Calculated properties

Crystal & Symmetry & System & Method & Remark & Result \\
\hline
the gas-phase dissociative ionization e⁻ + RuOI → RuO⁺ + I + 2 e⁻ & - & - & ωB97M-V//ωB97X-D3(BJ) & not checked against measurements; includes a large, rough spin-orbit shift; a ground state's spin is unsure & thermochemical threshold Eth(0 K) 10.79 eV \\
splitting of chemisorbed SiF4 into adsorbed SiF3 and a fluorine adatom on Si-terminated MoSi2(112) with the tetragonal structure & - & - & rev-vdW-DF2 & DFT didn't follow the whole path & TS Si···F distance (bond cleavage) 1.79 Å; imaginary frequency of the transition state (magnitude, rigid slab) 64 cm^-1; net adsorbate charge at the transition state from Bader analysis -0.56 e; ZPE correction to the forward barrier -0.05 eV \\
CCHCHCHCC(ads) → CHCHCHC(ads) + C2(ads) on Si-terminated t-WSi2(112) & - & - & RPBE//rev-vdW-DF2 & - & barrier height from the adsorbed reactant to the transition state 1.72 eV \\
CNH/C49-TiSi2(021) (Si-terminated, a < c < b) & - & - & rev-vdW-DF2 & - & net adsorbate charge (Bader partitioning of the electron density) -1.85 e; adsorption-induced work function change at a coverage of one adsorbate per 1.36 nm² -0.27 eV; harmonic ν_max of the adsorbate 3370 cm^-1 \\
HBr-covered rutile TiO2(110) (5.2 HBr/nm², initially bare) & - & removal of one surface atom as TiBr4(g), 1.15 nm² surface cell & RPBE//r2SCAN+rVV10 & not checked against measurements; an upper bound; sensitive to the slab's thickness & minimum removal energy over the sites sampled, any ligands coming from the surface -1.39 eV \\
dried non-crystalline SiO2 featuring exposed, strained Si sites and free OH groups at an areal density of 1.4 nm⁻² & - & reaction GeH4 → GeH3* + H* (opening one of the surface's Si-O bonds), 1.45 nm² supercell & r2SCAN+rVV10 & one patch of a glass that a learned potential made; the slab has a lower form & product-state length of the newly formed Ge–O bond 1.82 Å; product-state length of the newly formed H–Si bond 1.46 Å \\
disilicon dinitride oxide & Cmc2_1, orthorhombic & F at the O position (F_O), Cs geometry, charge q = +1 & DFT (r2SCAN) & - & ⟨d(F–Si)⟩ over 2 Si neighbors of the defect F 1.788 Å; net μ_spin 0 μB \\
polar dissociation of an isolated SO2(OH) molecule to SO(OH)⁺ and O⁻ by electron impact & - & - & PBE0-D3(BJ)//ωB97X-D3(BJ) & not checked against measurements & thermochemical threshold Eth(0 K) 11.37 eV \\
diamond cubic elemental silicon & Fd-3m, cubic & complex of an interstitial F atom and an interstitial F atom (F_i–F_i), charge 0, atom: Si with 2 F at 1.74 to 2.13 Å and 3 Si at 2.32 to 2.36 Å, 1.7 Å from the defect & PBEsol ΔSCF on r2SCAN geometries & such values missed their lab check; one k-point can split like atoms by about 0.3 eV; the frozen core may make Si's shifts 10 to 20% too large & change in silicon 2p binding energy from its perfect-crystal value 1.11 eV \\
polar dissociation of an isolated TiOI2 molecule to TiI2⁺ and O⁻ by electron impact & - & - & B2GP-PLYP-D3(BJ)//ωB97X-D3(BJ) & not checked against measurements & thermochemical threshold Eth(0 K) 13.22 eV \\
a-In-Zn-O (cation ratio In:Zn = 5:1) & - & Zn atom (bonded to 5 O at 1.98 to 2.24 Å), quenched structure 1, no defects & HSE06 on r2SCAN geometries & such values missed their lab check; a learned potential made the glass & C_Q(⁶⁷Zn) -19.0 MHz \\
gas-phase reaction TiCl3(NHMe) → TiCl3 + NHMe & - & - & PBE0-D3(BJ) & - & Ti-N internuclear distance to the outgoing ligand in the undissociated reactant 1.829 Å; total bond order to the leaving ligand (Wiberg-Mayer analysis) 1.22; relaxed stretching force constant of the bond being broken 395 N/m; Σq_Bader over the atoms of the leaving ligand, reactant state -0.35 e; electronic dissociation energy to unrelaxed fragments 342 kJ/mol \\
bare Cu(111) slab & - & C atom (bonded to H and 2 C; one of 4 alike) of intact adsorbed MgCp2, surface coverage 1.14 nm⁻² & RPBE ΔSCF on r2SCAN+rVV10 geometries & not checked against measurements; partly dissociated, with a bond stretched by over 18%; at best metastable, as a reacted form is lower & core-level C 1s binding-energy shift (relative to C bonded to H, 2 C and Mg in gaseous MgCp2, after adding the adsorbate-free surface's work function) -1.49 eV \\
gaseous SiCl2(AsH3) & - & name: (arsine)dichlorosilicon & ωB97X-D3(BJ) & - & Hirshfeld charge of the silicon atom 0.11 e; Hirshfeld charge per Cl atom -0.20 e; Hirshfeld charge on the arsine ligand 0.29 e \\
free-standing HfO2 slab (parent phase: polar orthorhombic Pca21, orientation: (001), cation layers: 6) & - & polar axis c, with 2 × (OH⁻ added on the positive face and H⁺ added on the negative face) per 26 Å² cell, faces named by its polarization as cut & LDA on r2SCAN+rVV10 geometries & not checked against measurements & relative energy of the parent bulk polymorph, referenced to bulk monoclinic P21/c 48.6 meV per cation \\
ordered Hf0.5Zr0.5O2 & Pc, monoclinic & complex of a missing O atom and C at the O position (v_O–C_O), polar orthorhombic phase, Hf and Zr in alternate (001) planes, charge +1, spin 1/2, on the O site with 2 Hf and 2 Zr at a mean 2.19 Å and the O site with 2 Hf and 2 Zr at a mean 2.19 Å, about C1 symmetry, nucleus: Hf with 5 O at 2.04 to 2.20 Å and 1 C at 2.19 Å, 2.19 Å from the atom with the most spin & r2SCAN on HSE06 geometries & this charge is never the stable one & atomic spin population (Voronoi partitioning) 0.004 electrons \\
the gas-phase dissociation Sc(OH)3⁺ → Sc(OH)2⁺ + OH & - & - & ωB97M-V//ωB97X-D3(BJ) & not checked against measurements & dissociation energy D_0 1.29 eV \\
the aqueous cleavage of the Si-Si bond of Si(OH)3-SiH3 (a cluster model of silicon) by NH2O⁻ & - & 3 further explicit waters, etchant at 1 mol/L, associative path & ωB97M-V/SMD//B3LYP-D4 & this method missed its lab check; B3LYP-D4 and ωB97M-V disagree, so the saddle may be misplaced & ΔG‡(25 °C, largest rise from reactants or any earlier minimum) 39.3 kJ/mol; log10 of the pseudo-first-order Eyring rate constant per bond in s⁻¹ at 25 °C and 1 mol/L etchant 5.9 \\
wurtzite GaN:Ti with 12.5% cation-site substitution and 4.17% of cation sites vacant for charge compensation & - & fully relaxed Ga40Ti6N48 supercell, one special quasi-random structure & DFT (PBEsol) & not checked against measurements & electromechanical coupling factor kt² 2.7 % \\
iridium(IV) oxide & P4_2/mnm, tetragonal & Cu diffusion by exchange with a vacancy, substituting for Ir, as a complex with a vacant Ir site & RPBE on r2SCAN geometries & not checked against measurements; a structure wasn't relaxed in its final electronic state & Eb(solute–vacancy), with Eb > 0 for attraction 0.04 eV \\
aqueous Si(GeH3)(OH)2-GeH3 + HF reaction (Si–Ge cleavage, SiGe cluster model) & - & 3 additional explicit water molecules, 1 M etchant, associative mechanism & ωB97M-V/SMD//B3LYP-D4 & this method missed its lab check & electronic energy of the reactant complex relative to the isolated reactants -32.6 kJ/mol; electronic energy of the first transition state (Si–F bond formation with 2 hydrogen transfers) with respect to the isolated reactants -2.7 kJ/mol; electronic energy of formation of the first intermediate (adduct) from the isolated reactants -18.8 kJ/mol; E_elec rel. to isolated reactants (2nd intermediate, bond broken, new group on centre) -17.4 kJ/mol; relative electronic energy of TS3 (H transfer, separated reactants set to zero) -16.6 kJ/mol; electronic energy of the post-reaction complex with respect to the separated reactants -147.7 kJ/mol \\
Ru(0001) (clean surface) & - & reaction [C2H5O]* + Ru(dmbd)(CO)3 → [C2H5O]Ru(dmbd)(CO)2* + CO (Ru(dmbd)(CO)3 = tricarbonyl(2,3-dimethylbutadiene)ruthenium) at a full inhibitor layer of ethanol (bound by EtOH → C2H5O* + ½ H2; 5.7 per nm²), 1.57 nm² supercell, gas pressure 10 Pa & transition-state theory on r2SCAN+rVV10 & not checked against measurements; a spectator ligand has slipped on or left its metal; an unconfirmed saddle; with estimated vibrations & log10 of the attempt frequency for reaction from the adsorbed state in s⁻¹ at 250 °C 11.7; base-10 logarithm of the unimolecular rate constant from the adsorbed state in s⁻¹ at 250 °C -6.4 \\
β-Si3N4(0001) with 6.0 OH and 6.0 NH per nm² & - & etch step (*N)SiF3 + HCl(g) → *NH + SiClF3(g) (HCl breaking the last Si-N back bond; once the site has reacted with 2 HF), 1.50 nm² cell & r2SCAN+rVV10 & not checked against measurements; the reference surface relaxed to a lower form; the surface is metastable, as it has a lower form & binding energy of the reactant to the surface (negative if bound) -0.45 eV; net energy change from isolated reactants to isolated products -0.18 eV; reaction energy from separated reactants to adsorbed products -0.51 eV; E_des of the gaseous product 0.32 eV \\
polar orthorhombic (Pca21) ZrO2 with Ca on 3.12% of the cation sites and compensating vacancies on 1.56% of the O sites & - & Zr31CaO63 SQS (one configuration), (001) film, in-plane strain -3% biaxial, single domain, long axis labelled 1, polarization axis labelled 3 with its sense taken from the fluorite parent & DFT (LDA) & not checked against measurements & e31 piezoelectric coefficient 0.31 C/m²; e32 piezoelectric coefficient -2.35 C/m²; e15 piezoelectric coefficient 0.16 C/m²; e24 piezoelectric coefficient 0.98 C/m² \\